compound & symmetry & system & method & remark & electron affinity [eV] & experiment \\
\hline
cubic tin monotelluride & - & (001) surface plane, thickness t = 12.5 Å & rSCAN & - & 3.54 & SnTe (cubic, Fm-3m): electron affinity = 4.5 eV (298 K) \\
SnPbSeTe & #160 & (11-20) surface plane, thickness t = 8.8 Å & DFT-PBEsol & - & 3.90 & - \\
BiSb3Se4Te2 & - & 2D slab & PBE0@PBE & - & 4.36 & - \\
ZrS2 & Pca21 & (100) surface, 9.6 Å film & DFT-PBEsol & - & 3.06 & - \\
Sr2ZrTiO6 & I4/m & (100) surface, 11.2 Å film & DFT-PBEsol & - & 3.20 & - \\
PAsO4 & #62 & 2D slab, 2L & DFT (LDA) & - & 4.83 & - \\
BiSbSe3 & Pnma & (100) surface, 17.4 Å film & DFT-PBE & - & 4.38 & - \\
germanium monosulfide & - & neutral V_Ge defect in a sheet, calculated in a cell of 32 atoms & HSE06@PBE & - & 5.03 & - \\
BiSbTe3 & #160 & 2D slab, layer number N = 1 & DFT-HSE06 & doubtful & 4.24 & - \\
6H-zinc(II) sulfide & - & (10-10) surface plane, thickness t = 4.4 Å & DFT-PBEsol & - & 4.18 & ZnS (zincblende, F-43m): electron affinity = 3.9 eV \\
MoSSe & - & 2D slab & HSE06@PBE & - & 3.65 & - \\
In2TeSe & #8 & 2D slab, 2L & optB88-vdW & doubtful & 4.44 & - \\
HfSSe & P3m1 & sheet, 2 layers & HSE06@PBE & doubtful & 4.67 & - \\
Tl2CdGeTe4 & I-42m & (100) surface, 4.2 Å film & PW91 & - & 4.34 & - \\
cuprous chloride & - & slab model of the (110) surface, ~9 Å thick, outermost Cl replaced by F & PBE+D3(BJ) & - & 4.05 & - \\
silver aluminium telluride & #166 & (11-20) surface plane, thickness t = 8.2 Å & PBE+D4 & - & 3.40 & - \\
tetragonal barium tetrafluorostannate & - & 2D slab, layer number N = 1 & r2SCAN+rVV10 & - & 1.42 & - \\
Zn2CdSe3 & #156 & (11-20) surface plane, thickness t = 6.2 Å & DFT-PBE & - & 4.00 & - \\
ferroelectric sodium nitrite & - & (010) surface plane, thickness t = 8.1 Å & DFT (LDA) & - & 4.68 & - \\
Zn2CaAs2 & #164 & (11-20) surface plane, thickness t = 6.3 Å & DFT-PBE & - & 3.62 & - \\
SnZrS4 & - & slab model of the (110) surface, t_film ≈ 8 Å, surface ∥ parent {100}_cubic & DFT-r2SCAN & - & 5.23 & - \\
Ga2PAs & #31 & (100) surface plane, thickness t = 7.9 Å & DFT-PBE & - & 3.78 & - \\
Mg2SSe & R3m & (11-20) surface, 18.2 Å film & DFT-PBE & - & 3.58 & - \\
Si3GeSn2 & #44 & (100) surface plane, H-capped slab of thickness 8.2 Å & DFT-r2SCAN & - & 3.53 & - \\